First-principles data

- thermal ALD of IrAl on Al/Ir-terminated IrAl(110) using IrCl(CO)₃, AlI₃ and H₂ in sequence, doses: 10 Pa for 2 s then 100 Pa for 10 s then 100 Pa for 10 s, with 5 s purges: a mean-field microkinetic model on r2SCAN+rVV10//rev-vdW-DF2 (worse than guessing on published processes) (remark: this model missed its lab check; growth from the precursor alone may be false; the model has no sink for the precursor's carbon, so any that stays limits growth; saturation is unsure, as dense layers rebuild the surface; self-limited growth, off the film's composition, with solid Al2O3 favoured) net Al loading per cycle at T = 100 °C 0.099 atoms/nm², net Ir loading per cycle at T = 100 °C 1.9 atoms/nm²